With r2SCAN, we obtain for cubic W$_3$Ti (space group Fm$\bar{3}$m) a mean density of states in a window of roughly ±0.2 eV centred on E$_F$ of 0.781 states/eV per atom, an average v$_F$ of 5.838 10⁵ m/s, a shear modulus (VRH average) of 92.07 GPa, a VRH Young's modulus of 247.3 GPa, a C11 of 398.5 GPa and a C12 of 194.3 GPa.

With WC, we obtain for orthorhombic GaZn$_2$AgSr (space group Imm2) a formation energy from the elements of -0.3 eV per atom.

With HSE06, we obtain for Ga2O3 (space group Pbcn) (+1% biaxial strain in the (010) plane, other dimensions held) a lowest zone-center optical phonon frequency (negative if imaginary) of 132.4 1/cm.

With SevenNet-l3i5 (machine-learned potential), we obtain for rhombohedral Bi$_2$PdCaO$_6$ (space group R3) a lowest zone-center optical phonon frequency (negative if imaginary) of 82.64 1/cm.

Calculations on rhombohedral Sn$_3$GeO$_8$ (space group R$\bar{3}$) with HISS yield a calculated bandgap energy of 4.2 eV.

With HSE06, we obtain for orthorhombic Sc$_3$SeP$_2$ (space group Immm) a volume per atom of 19 Å3/atom.

With vdW-DF3-opt2, we obtain for rhombohedral CuSr (space group R$\bar{3}$m) a mean density of states in a window of roughly ±0.2 eV centred on E$_F$ of 0.557 states/eV per atom and an average v$_F$ of 4.686 10⁵ m/s.

With SevenNet-l3i5 (machine-learned potential), we obtain for LiTiPdIn (space group F-43m) a polycrystalline longitudinal sound velocity of 4.411 km s⁻¹, a transverse elastic wave velocity in the polycrystal of 1.947 km s⁻¹ and a Debye temperature from elastic constants of 258.8 K.